Computed values

When Zr<sub>2</sub>AgAl (space group P4/mmm) is calculated with MS-B86bl, the formation energy from the elements is -0.31 eV atom⁻¹.
When ordered AlP<sub>0.5</sub>Sb<sub>0.5</sub> (space group R3m) (under 2 GPa) is calculated with r2SCAN meta-GGA, the ΔV/V<sub>0</sub> is -2.725 %.
We ran PET-OMAD-S (machine-learned potential) on beryllium telluride (space group Fm-3m) and found that its volume per atom is 18.6 A^3/atom.
We ran HSE06 hybrid DFT on Zn<sub>4</sub>RhNi (space group I4/mmm) and found that its theoretical bandgap energy is 0.00 eV.
We ran r2SCANh+SOC on PbZrP<sub>2</sub>O<sub>8</sub> (space group P-3m1) and found that its theoretical bandgap energy is 5.01 eV.
When TiW3B4 (space group Pmm2) is calculated with DFT (PBEsol), the lowest q = 0 optical phonon frequency ν<sub>opt</sub> (minus sign if imaginary) is 127.3 1/cm, the electron-phonon coupling strength λ is 0.472 and the electronic mean free path at T = 300 K is 7.250 nm.
We ran PET-OMat-S (machine-learned potential) on Li2InGaSeTe3 (space group P1) (at 6 GPa) and found that its volume per atom is 22.6 A^3/atom.
When Nb<sub>3</sub>WNi<sub>2</sub>Al<sub>6</sub> (space group R3m) is calculated with PET-OMat-S (machine-learned potential), the K<sub>0</sub> is 158 GPa.